methylated amorphous SiO2 (a model of SiOCH), with 2.8 Si-CH3 and 1.4 OH per nm², reaction O-H* + Cu(hfac)2 → O-Cu(hfac)* + Hhfac (Cu(hfac)2 = bis(hexafluoroacetylacetonato)copper), 2.90 nm² cell, gas at 10 Pa; transition-state theory on ωB97M-V//r2SCAN+rVV10 (remark: r2SCAN+rVV10 missed its lab check on sticking probabilities; one patch of a glass that a learned potential made; the slab may have a lower form); Arrhenius activation energy of the reaction from the adsorbed state (250 °C): 1.27 eV; log10 of the rate constant of the reaction from the adsorbed state in s⁻¹ (250 °C): 0.4; log10 of the reaction probability per collision (250 °C): -6.6
bare TiN(100), reaction Mo(CO)6 → Mo(CO)5* + CO* at a full inhibitor layer of butanoic acid (bound by nPrCOOH → C4H7O2* + ½ H2; 5.6 per nm²), 1.78 nm² cell, gas at 10 Pa; transition-state theory on rev-vdW-DF2//r2SCAN+rVV10 (remark: not checked against measurements; from a constrained structure, not a true saddle; its electronic state is in doubt; the final products' energy is unknown; with estimated vibrations); log10 of the net rate per site in s⁻¹, ignoring competing reactions (150 °C): -59.5; log10 of the net rate per site in s⁻¹, ignoring competing reactions (250 °C): -48.5; log10 of the net rate per site in s⁻¹, ignoring competing reactions (350 °C): -41.0
amorphous HfO2 film surface with an areal OH density of 6.7/nm², reaction OctSH → C8H17S* + H* (by S-H scission; OctSH = 1-octanethiol), 2.39 nm² surface unit cell; ωB97M-V//r2SCAN+rVV10 (remark: not checked against measurements; one patch of a glass that a learned potential made; the product is barely a minimum); reaction energy (from the separated reactants to the adsorbed products): -1.15 eV
clean Ru(0001), reaction Ru(tmm)(CO)3 → C7H5O3Ru* + H* (by C-H scission; Ru(tmm)(CO)3 = tricarbonyl(trimethylenemethane)ruthenium) at a full inhibitor layer of imidazole (bound by imidazole → C3H3N2* + ½ H2; 4.4 per nm²), less one molecule per cell,, A = 1.57 nm², P = 10 Pa; transition-state theory on rev-vdW-DF2//r2SCAN+rVV10 (remark: not checked against measurements; assumes that the H is carried off; the top may be a constrained point on the way into the layer; with estimated vibrations); log10 of the net rate per site in s⁻¹, ignoring competing reactions (150 °C): -1.8; log10 of the net rate per site in s⁻¹, ignoring competing reactions (250 °C): -1.7; log10 of the net rate per site in s⁻¹, ignoring competing reactions (350 °C): -1.6
clean Cu(111), RuO4 adsorbed on a full inhibitor layer of octylphosphonic acid (bound by OctPO3H2 → PC8H18O3* + ½ H2; 5.4 per nm²), 1.48 nm² surface unit cell; transition-state theory on optB88-vdW//r2SCAN+rVV10 (remark: not checked against measurements; with estimated vibrations); Arrhenius activation energy of molecular desorption (250 °C): 0.33 eV; log10 of the rate constant of molecular desorption in s⁻¹ (150 °C): 11.4; log10 of the rate constant of molecular desorption in s⁻¹ (250 °C): 12.2; log10 of the rate constant of molecular desorption in s⁻¹ (350 °C): 12.7
clean W(110), reaction [C3H2N2]H* + Hf(NMe2)4 → [C3H2N2]Hf(NMe2)3* + HNMe2 (Hf(NMe2)4 = tetrakis(dimethylamido)hafnium) at a full inhibitor layer of imidazole (bound by imidazole → C3H3N2* + ½ H2; 6.1 per nm²), A = 1.48 nm², P = 10 Pa; transition-state theory on r2SCAN+rVV10 (remark: not checked against measurements; with estimated vibrations); log10 of the net rate per site in s⁻¹, ignoring competing reactions (150 °C): -13.2; log10 of the net rate per site in s⁻¹, ignoring competing reactions (250 °C): -12.0; log10 of the net rate per site in s⁻¹, ignoring competing reactions (350 °C): -11.1